r2SCAN molecular dynamics gives one impact of a neutral 12 eV He atom on pristine Si(100) in the p(2×2) asymmetric-dimer structure (incident along the normal, aimed at a point 0.1 Å from the middle of the widest gap between the top atoms, on a line that passes 2.00 Å from Si 1.4 Å below the top and 0.10 Å from Si 2.7 Å below the top, slab at 0 K, depths below the host's highest atom, negative above it) (remark: one trajectory, not a mean) a gain in potential energy (at 79.4 fs) of 2.54 eV. r2SCAN molecular dynamics predicts that one impact of a neutral 8 eV He atom on bare W(100) (incident along the normal, on a line that passes 1.21 Å from W at the top and 1.58 Å from W at the top, slab at 0 K, depths below the host's highest atom, negative above it) (remark: one trajectory, not a mean) has a gain in potential energy (at 92.9 fs) of 0.67 eV.